Compound, Space group, Case, Functional, Remark, Result
BiIn3Se(100) surface, "P21/m, no. 11", film thickness 13.0 Å, r2SCAN, doubtful: it includes the strain energy of another functional's geometry, surface energy 0.41 J m⁻²
CoZr3Hf3Sb2, "P-62m, no. 189", -, r²SCAN+SOC, -, density of states within about 0.4 eV of the Fermi energy 0.750 states/eV per atom
β-MoGe2(100) surface, -, film thickness 6.6 Å, r²SCAN+SOC, -, density of states within about 0.2 eV of the Fermi energy 0.747 states/eV per atom
AlMn2Si(110) surface, "P4/mmm, no. 123", film thickness 8.1 Å, PBEsol, -, surface energy 1.92 J m⁻²
GaV5Ge2(101) surface, "I4/mcm, no. 140", film thickness 4.3 Å, PBEsol, -, surface energy 2.14 J m⁻²
Cu2GeTe3, "Cm, no. 8", -, HSE06, -, density of states within about 0.4 eV of the Fermi energy 0.097 states/eV per atom
Zr6RuBi2, P31m, "neutral Bi vacancy, 27-atom cell", optB86b-vdW, -, density of states within about 0.4 eV of the Fermi energy 1.052 states/eV per atom
SrYPt2P2, P-3m1, "neutral Pt-on-Y antisite, 24-atom cell", r²SCAN+SOC, -, density of states within about 0.4 eV of the Fermi energy 0.377 states/eV per atom
NaIrS2, P-3m1, "(10-10) surface, 6.3 Å film", HSE06, -, valence band maximum below the vacuum level 5.46 eV
BaAu2GeSn, "P4/nmm, no. 129", "neutral Ge vacancy (V_Ge), 30-atom simulation cell", PBEsol, -, density of states within about 0.4 eV of the Fermi energy 0.440 states/eV per atom
SrSbS2I(010) surface, "P21/m, no. 11", film thickness 7.9 Å, PBEsol, -, calculated band gap E_g 1.91 eV
ordered InAs0.2Sb0.8(100) surface, "I-4, no. 82", film thickness 10.2 Å, HSE06, "doubtful: the cells may differ in a second way, such as a distortion that only some of them made, so their differences needn't come from the stated change", electron affinity (EA) 3.80 eV
NiPd(11-20) surface, "P3m1, no. 156", film thickness 7.9 Å, PBEsol, -, work function φ 4.80 eV
NiZrGeAs, P4/nmm, "(100) surface, 7.4 Å film", GAM, -, density of states within about 0.2 eV of the Fermi energy 0.790 states/eV per atom
Pd3IrGe2Si2, "Pm, no. 6", "Bi-for-Ge substitution (Bi_Ge) (site 1 of 2), 1 in every 8 substituted", r2SCAN, -, density of states within about 0.4 eV of the Fermi energy 0.260 states/eV per atom
PtRhIr2, "P4/mmm, no. 123", -, r2SCAN, -, density of states within about 0.4 eV of the Fermi energy 1.261 states/eV per atom
Al5Co6Nb(010) surface, "Cmmm, no. 65", film thickness 12.2 Å, r2SCAN, doubtful: it includes the strain energy of another functional's geometry, surface energy 2.18 J m⁻²
NiPt14V, "P4/mmm, no. 123", "neutral Pt vacancy (Vac_Pt) (site 5 of 5), 32-atom simulation cell", r2SCAN, -, average outward displacement of the defect's nearest neighbors -0.062 angstrom; maximum change in position of a host atom 0.098 angstrom
W2NbTaS8, "P3m1, no. 156", "neutral W vacancy (V_W) (site 1 of 2), 36-atom simulation cell", r2SCAN, -, density of states within about 0.4 eV of the Fermi energy 0.380 states/eV per atom
FrAsH(010) surface, "C2/m, no. 12", film thickness 8.6 Å, HSE06, doubtful: it includes the strain energy of another functional's geometry, surface energy 0.35 J m⁻²
TiNb2C3, "C2/m, no. 12", "neutral Ti-on-Nb antisite (Ti_Nb) (site 2 of 3), 36-atom simulation cell", optB88-vdW, -, density of states within about 0.4 eV of the Fermi energy 0.343 states/eV per atom
Y6AuAg5, P2/m, "(001) surface, 15.2 Å film", r2SCAN, -, work function φ 3.39 eV
Al3Rh2Nb, "P4/mmm, no. 123", "Hg-for-Al substitution (Hg_Al) (8-fold site), 1 in every 12 substituted", PET-MAD-S 1.6 (machine-learned potential), -, substitutional energy 3.05 eV
Rh7CuNb8, "C2/m, no. 12", dopants far apart, r2SCAN, -, density of states within about 0.4 eV of the Fermi energy 0.816 states/eV per atom; energy of the pair relative to the two isolated defects 0.022 eV